chalcopyrite copper gallium diselenide by HSE06 => calculated minimum direct energy gap 1.36 eV, calculated density 5.45 g/cc; vs experimental value: band gap = 1.67 eV (chalcopyrite), density = 5.56 g/cm³ (chalcopyrite)
ScIn(PO4)2 (space group I-4m2) by HSE06 => calculated minimum direct energy gap 5.96 eV, calculated band gap with SOC 5.96 eV, calculated density 4.50 g/cc, decomposition energy ΔEd (compound minus competing phases) 28 meV/atom
orthorhombic LaMgH5 (space group Cmcm, no. 63) by HSE06 => calculated minimum direct energy gap 2.69 eV, calculated band gap with SOC 2.43 eV
tetragonal BaCd2V2O8 (space group I41/acd, no. 142) by r2SCAN+U => calculated minimum direct energy gap 3.29 eV
layered lithium trititanate by r2SCAN => calculated minimum direct energy gap 3.58 eV
stannite copper zinc germanium sulfide (space group I-42m, no. 121) by HSE06 => calculated minimum direct energy gap 1.68 eV; vs experimental value: band gap = 2.25 eV (stannite, 300 K, direct)
hexagonal Zn2GeON2 (space group P63mc, no. 186) by HSE06 => calculated minimum direct energy gap 3.01 eV, calculated band gap with SOC 3.00 eV
Mg2SnGeP4 (space group I-4) by HSE06 => calculated minimum direct energy gap 2.27 eV, calculated band gap with SOC 2.26 eV
cubic Sr2MnZrO6 (space group Fm-3m, no. 225) by HSE06 => calculated minimum direct energy gap 3.47 eV, calculated density 5.64 g/cc, decomposition energy ΔEd (compound minus competing phases) 2 meV/atom
tetragonal Li2HgSiO4 (space group I-42m, no. 121) by HSE06 => calculated minimum direct energy gap 3.76 eV, calculated band gap with SOC 2.69 eV
orthorhombic KAuS (space group Cmcm, no. 63) by HSE06 => calculated minimum direct energy gap 3.25 eV
trigonal Sc2MoO6 (space group P321, no. 150) by HSE06 => calculated minimum direct energy gap 3.79 eV